Crystal & Symmetry & Case & lab value & Functional & Remark & Result \\
\hline
K$_{2}$Mn(SO$_{4}$)$_{2}$·2H$_{2}$O & P-1, #2 & - & - & HSE06+D3 & D3 may have made this false & spin moment of manganese 4.28 μ_B \\
Ta4AlC3 & P63/mmc & - & shear modulus 132 GPa (β, 413 MAX phase), Young's modulus 324 GPa (β, 413 MAX phase), Poisson's ratio 0.23 (β) & SCAN & - & isotropic shear modulus 156 GPa; tensile modulus (isotropic) 389 GPa; isotropic Poisson's ratio 0.245; elastic constant C$_{11}$ 487 GPa; elastic constant C$_{12}$ 146 GPa; elastic constant C$_{13}$ 148 GPa \\
NaH$_{3}$Se$_{2}$O$_{6}$ & P2$_{1}$/c, #14 & r2SCAN-optimized structure & optical gap 4.95 eV (α, single crystal, 293 K, optical absorption edge) & an optimally tuned hybrid with spin-orbit coupling & - & computed E$_{g}$ 7.34 eV \\
CaC$_{2}$ & I4/mmm, #139 & - & - & HSE06+D3 & - & computed E$_{g}$ 2.49 eV \\
half-Heusler ErPdBi & - & - & Young's modulus 110 GPa (half-Heusler, polycrystal, PEM) & r2SCANh & - & isotropic shear modulus 45.0 GPa; tensile modulus (isotropic) 116 GPa; isotropic Poisson's ratio 0.291; elastic constant C$_{11}$ 147 GPa; elastic constant C$_{12}$ 65.5 GPa; elastic constant C$_{13}$ 65.5 GPa \\
LiAlSi$_{2}$O$_{6}$ & C2/c, #15 & - & formation enthalpy -3046 kJ/mol (α-spodumene, 298 K) & rev-vdW-DF2 & - & E$_{form}$ -2.92 eV/atom \\
spinel CdCr$_{2}$S$_{4}$ & - & - & - & vdW-DF3-opt2 & - & E$_{form}$ -0.75 eV/atom \\
filled skutterudite CeFe4P12 & Im-3, No. 204 & - & - & r2SCAN+rVV10 & - & cohesive energy 4.54 eV/atom \\
LaCuOS & P4/nmm, #129 & - & - & rVV10 & - & E$_{form}$ -2.15 eV/atom \\
tetragonal CsAuCl$_{3}$ perovskite & I4/mmm, #139 & - & - & revPBE+D3 & - & E$_{form}$ -1.14 eV/atom \\
LaB$_{6}$ & Pm-3m, #221 & - & C44 90.1 GPa (single crystal, 300 K, sound velocity) & r2SCAN+D4 & - & elastic constant C$_{33}$ 502 GPa; elastic constant C$_{44}$ 100 GPa; elastic constant C$_{66}$ 100 GPa \\
CsCl-type CsBr & - & - & zone-centre TO phonon 74.5 cm⁻¹ (CsCl type, infrared absorption) & PBE & - & Γ-point TO mode frequency 54.9 1/cm \\
Be & P6$_{3}$/mmc, #194 & - & - & HSEsol & the same as without the splitting, since it has no polar mode & NAC-corrected ω$_{max}$ at Γ 717 1/cm \\
LiGdF$_{4}$ & I4$_{1}$/a, #88 & - & - & vdW-DF-cx & - & computed direct gap E$_{g}$^dir 5.12 eV \\
cristobalite-type BPO$_{4}$ & I-4, #82 & r2SCAN-optimized structure & - & TASK & - & computed E$_{g}$ 10.28 eV \\
Ba2BiInSe5 & Cmc21 & - & - & PBEsol & - & E$_{form}$ -1.23 eV/atom \\